First-principles data

r2SCAN+rVV10 predicts that NbAl2C3 (P3, no. 143) has a ΔEf of -0.1 eV/atom.
r2SCAN+rVV10 predicts that LiHg4SbTe3 (P-43m, no. 215) has a net magnetic moment μ of 0.0 μB/atom.
RPBE against the same structure relaxed again predicts that chalcopyrite BeCN2 (compare: structure) has a relative energy ΔE_RPBE with respect to the trial's reported lower-energy structure of 164 meV per atom.
DFT (r2SCAN) predicts that Li3CoFeS4 (P1) has a ΔEf of -1.0 eV/atom.
DFT (r2SCAN) gives Li3Te2 (C2) a ΔEf of -1.1 eV/atom.
r2SCAN+U predicts that Sr16Ti9Tc7O48(100) (Fm-3m, no. 225) has a surface energy σ of 1.3 J m⁻².
DFT (r2SCAN) gives Zr2Ta2Mn3 (P3m1, no. 156) a shear modulus of elasticity of 75 GPa and a Young's modulus of 186 GPa.
r2SCAN+U gives CuFeInO4 (P21/m) a compression modulus of 169 GPa.
r2SCAN+rVV10 gives the (40-1) surface of Tc2SBr2Cl4 (C2/m) a work function of 6.4 eV.
DFT (r2SCAN) predicts that TiGaSn (P4/nmm, no. 129) (remark: the magnetic order is undecided) has a maximum on-site magnetic moment of 0.27 Bohr magnetons, a magnetic polarization J of 0.07 T, an unsigned degree of spin polarisation at EF of 29 % and an energy advantage of parallel spin alignment over the best alternative arrangement of 4 meV per magnetic atom.
r2SCAN+rVV10 gives ZnNi3S4 (Cmc2_1, no. 36) a ΔEf of -0.5 eV/atom.
r2SCAN+rVV10 predicts that Ga3P4 (P-1, no. 2) has a ΔEf of -0.4 eV/atom.
DFT (r2SCAN) gives the (031) surface of Ge2TcO6 (P21/c) a surface energy σ of 1.5 J m⁻².
r2SCAN+rVV10 predicts that GeNb2O7 (Pnna, no. 52) has a calculated density of 5.61 g/cc, an energy relative to competing phases of 77 meV per atom and an atomization energy per atom of 6.30 eV/atom.
r2SCAN+rVV10 gives Ga2TeS (P63mc) a mean atomic volume of 26 Å³ per atom.
hybrid DFT (HSE06) gives Cs2CeF6 (Cmcm, no. 63) a calculated min. direct gap of 4.59 eV.
DFT (r2SCAN) predicts that PtHfIrO6 (P2_1/c, no. 14) has a ΔEf of -1.7 eV/atom.
r2SCAN+rVV10 predicts that Pd2Au2MoTe5 (Cmcm, no. 63) has a calculated density of 9.75 g/cc, an energy relative to competing phases of 202 meV per atom, an atomization energy per atom of 3.57 eV/atom and a Fermi-level density of states of 0.48 per eV per atom.
DFT (r2SCAN) predicts that SrCaSc2O5 (P21/m) has a mean atomic volume of 13 Å³ per atom.
r2SCAN+DMFT at 600 K with a fixed double counting predicts that Ba7Mo4Tc4O24 (P-43m, no. 215) (double counting: fixed, bands: r2scan, kelvin: 600) has a magnetic-ion contribution to the states at the poorer edge of the DMFT gap (0 if there is no gap or a wide band sets it) of 0.00 %.
PET-MAD, harmonic, on a structure that the potential relaxed and DFT didn't gives AgAuRu2Se5 (Pca2_1, no. 29) a wavenumber of the lowest-lying q = 0 optical phonon computed with an ML potential (negative for an unstable mode) of 12 cm-1, a highest zone-centre mode wavenumber from an ML force field neglecting LO/TO splitting of 253 cm-1, a MLIP-predicted frequency of the softest cell-doubling mode (negative for an unstable mode) of 4 cm-1, a wavenumber of the largest imaginary mode from a machine-learned force field (written as negative, 0 if absent) of 0 cm-1, a highest phonon frequency from a machine-learned interatomic potential of 257 cm-1 and a mean phonon frequency ⟨ω⟩ (MLIP) of 158 cm-1.
DFT (r2SCAN) predicts that CuSO4·3H2O (Cc, no. 9) (remark: the magnetic order is undecided) has a maximum on-site magnetic moment of 0.74 Bohr magnetons, a magnetic polarization J of 0.09 T and an energy advantage of parallel spin alignment over the best alternative arrangement of 0.0 meV per magnetic atom.
DFT (r2SCAN) predicts that VWSn2 (P2/c, no. 13) has a calculated density of 8.50 g/cc, an energy relative to competing phases of 67 meV per atom, an atomization energy per atom of 4.80 eV/atom and a Fermi-level density of states of 0.32 per eV per atom.
r2SCAN+rVV10 predicts that SbAsTe3 (C2/m, no. 12) has a compression modulus of 25 GPa.